Computed values

* β-silicon nitride (#176), Fe$_\text{i}$, charge +1, 3 unpaired electrons: r²SCAN + T-matrix (remark: not checked against measurements; the defect's scattering is probably a little low; a weak resonance can come from the cell's size; leaves out scattering by the defect's spin or reorientation; this method makes the pure crystal's conductivity far too high) resonant frequency of phonon–defect scattering 3.9 THz
* 3C-SiC (F-43m), La on C's site: DFT-HSE06 (remark: a less sure level; less sure for a partly filled d or f shell; not checked against measurements) (2+/3+) charge transition level above the VBM 1.02 eV, (2+/3+) charge transition level below the CBM 1.21 eV
* a-InGaZnO$_{4}$ (cooling rate 3 K/ps), O atom (bonded to 1 In, 1 Ga and 1 Zn at 1.83 to 2.10 Å), defect-free, quenched sample 8: HSE06 on r²SCAN geometries (remark: such values missed their lab check; a learned potential made the glass) ¹⁷O quadrupole coupling constant (C_Q) 5.72 MHz
* amorphous In-Ga oxide (In:Ga = 1:1), Ga atom (bonded to 5 O; 3.24 Å from the defect) at an O vacancy holding one H (charge -1; as H on metal; the missing O was bonded to 3 In; nearest metals In at 1.7 Å, In at 1.9 Å, In at 2.4 Å, Ga at 3.4 Å and In at 3.4 Å): LAK on r²SCAN geometries (remark: such values missed their lab check; a learned potential made the glass; metals trap two of the electrons, and in HSE06 such forms are almost never as stable as charge +1) ⁷¹Ga C_Q 18.3 MHz